Calculated properties

1. SiC (space group F-43m), Mg on Si's site at the C core of the Lomer edge dislocation, Burgers vector 1/2⟨110⟩, line along ⟨110⟩, glide plane (001), core structure: 5/7 ring, one defect per 12.3 Å of line: r2SCAN meta-GGA (remark: this method missed its lab check in Si; the crystal between the cell's cores is strongly sheared) defect–dislocation binding energy at EF = EV + 0.34 eV, positive for attraction 2.26 eV, defect–dislocation binding energy at EF = EV + 1.66 eV, positive for attraction 2.58 eV